Formula	System	Theory	Remark	Energy barrier measured from the isolated adsorbed reactants [eV]
reaction Ru(C2H5)Cp(CO)2* + O* → Ru(CH3CH)Cp(CO)2* + OH* on Ru(0001) precovered with 7.5 O per nm²	simulation cell of 1.59 nm² in the surface plane	r2SCAN+rVV10//rev-vdW-DF2	the same calculation in rev-vdW-DF2 missed its lab check on clean surfaces' barriers; an adsorbed state may be short-lived	1.16